DFT results

| formula | case | functional | remark | dTS(H–C) of the bond formed in the reaction [angstrom] | dTS(Hf–O) of the bond formed in the reaction [angstrom] | dTS(O–H) of the bond cleaved in the reaction [angstrom] | dTS(Hf–C) of the bond cleaved in the reaction [angstrom] | lower bound on the imaginary frequency of the transition state [1/cm] |
|---|---|---|---|---|---|---|---|---|
| methylated amorphous SiO2 (a model of SiOCH), with 2.8 Si-CH3 and 1.4 OH per nm² | reaction O-H* + Hf(MeCp)2Me(OMe) → O-Hf(MeCp)2(OMe)* + CH4 (Hf(MeCp)2Me(OMe) = methoxo(methyl)bis(methylcyclopentadienyl)hafnium), 1.45 nm² cell | r2SCAN+rVV10 | one patch of a glass that a learned potential made; the slab may have a lower form | 1.49 | 2.50 | 1.12 | 2.43 | 534 |